Simulation summary

We ran HSE06@PBE on a LiIO3(10-10) slab (space group P63) (9.4 Å thick) and found that its ionization potential is 7.55 eV.
We ran HISS on a Cu2HgSiSSe3(010) slab (space group Cm) (12.0 Å thick) and found that its theoretical direct band gap is 1.985 eV.
We ran PET-MAD-S 1.6 (machine-learned potential) on TlInAl2Po4 (space group I422) and found that its largest normal-mode wavenumber at the simulation cell's Brillouin-zone center is 320.0 1/cm.
When the (11-20) surface of Mg2InN (space group R-3m) (9.6 Å film) is calculated with r2SCAN meta-GGA, the density of states within about 0.2 eV of the Fermi energy is 0.253 states/eV per atom.
We ran DFT (PBEsol) on S incorporated on the B sublattice (S_B) in molybdenum aluminum boride MoAlB4 (space group Immm) (substitution level 1/16) (remark: doubtful: this method may have relaxed the cell to another structure than the given one) and found that its density of states within about 0.4 eV of the Fermi energy is 0.303 states/eV per atom.
When an intermetallic Pd2Cu(110) slab (space group I4/mmm) (9.6 Å thick) is calculated with DFT (PBEsol), the work function is 5.15 eV.
When GaInSe3 (space group Cmc21) is calculated with rev-vdW-DF2, the E_f is -0.52 eV atom⁻¹.
We ran rev-vdW-DF2 on Pt2S3Se (space group Pm) and found that its volume is 18.8 A^3/atom.
When the (001) face of barium palladium germanide BaPd4Ge4 (space group I4/m) (9.5 Å thick) is calculated with DFT (PBEsol), the density of states within about 0.2 eV of the Fermi energy is 0.601 states/eV per atom.
We ran r2SCAN meta-GGA on the (010) face of niobium tungsten ruthenium oxide Nb2WRuO8 (space group Cmmm) (3.4 Å thick) (remark: doubtful: a missing or small moment may come from starting with too little spin, or none) and found that its work function is 6.60 eV.
We ran r2SCAN meta-GGA on the neutral Ga vacancy (V_Ga) (next to 2 Co and 3 Ga) in intermetallic LaCoGa6 (space group P4/mmm) (supercell size: 32 atoms) and found that its density of states within about 0.4 eV of the Fermi energy is 0.450 states/eV per atom.
We ran r2SCAN meta-GGA on the (11-20) surface of CdZn2S2Te (space group P3m1) (8.1 Å film) and found that its E_vac − E_CBM is 3.75 eV.
We ran DFT (PBEsol) on the barium yttrium cobalt phosphide BaYCo4P4 (space group P4/mmm) and found that its length of lattice vector a is 3.715 Å, its lattice parameter c is 10.96 Å, its calculated density is 6.432 g/cc, its mean nearest-neighbour distance is 2.375 Å and its min. internuclear distance is 2.200 Å.
We ran rev-vdW-DF2 on an intermetallic MoPt2(100) slab (space group Immm) (8.2 Å thick) and found that its work function is 5.18 eV.
We ran optPBE-vdW on the yttrium nickel silicide Y3Ni2Si2 (space group Immm) (remark: doubtful: it includes the strain energy of another functional's geometry) and found that its E_f is -0.72 eV atom⁻¹.
We ran PET-OMAD-S (machine-learned potential) on the neutral Ga vacancy (V_Ga) in NaCl-type GaP (supercell of 32 atoms, under gallium-rich conditions) and found that its E_f is 1.73 eV.
We ran HSE12s on an inverse trirutile WV2O6(100) slab (9.3 Å thick) (remark: doubtful: the result may owe much to the strain of another method's geometry) and found that its theoretical VBM–CBM gap is 1.07 eV.
When the neutral La vacancy (V_La) (site 4 of 4) in intermetallic La9ScSn2 (space group P4/mmm) (24-atom cell, μi = μi(pure element)) is calculated with PET-OMat-S (machine-learned potential), the E_f is 1.21 eV.
When the (010) face of yttrium zirconium oxide Y2Zr2O7 (space group C2/m) (9.4 Å thick) is calculated with DFT (PBEsol), the ionization potential is 5.85 eV.
We ran HSEsol on an intermetallic VSn2(0001) slab (space group P6422) (4.9 Å thick) and found that its magnetization M is 1.17 Bohr magnetons per atom.
We ran sX-LDA on the tin telluride SnTe5 (space group Cmcm) and found that its theoretical VBM–CBM gap is 0.00 eV.
We ran PBEsol+DMFT on an intermetallic MoCo3(001) slab (space group Pmmn) (8.8 Å thick) and found that its theoretical VBM–CBM gap is 0.00 eV.
When an intermetallic SrCa2Au3(110) slab (space group P4/mmm) (5.1 Å thick) is calculated with HSE06 hybrid DFT (remark: doubtful: it includes the strain energy of another functional's geometry), the surface energy per unit area is 0.54 J m⁻².
When Mg3Zn3B2N6 (space group I4mm) is calculated with HSE06 hybrid DFT, the theoretical VBM–CBM gap is 0.94 eV.